Simulation summary

When the band of the Si-O stretch of O bonded to Si and W (mixed with the W-O stretch of O bonded to Si and W; one mode per cell) at the reacting site after the step O-SiMe3* + WF6 → O-WF5* + SiMe3F (earlier: SiMe3(NMe2) binds at O-H and loses NMe2 as HNMe2) on (101) surface of α-cristobalite SiO₂ with 4.9 Q³ silanols/nm² (1.6 nm² supercell) is calculated with rev-vdW-DF2 (remark: the product may have lower forms), the average length of the bonds undergoing the stretching vibration is 1.673 Å.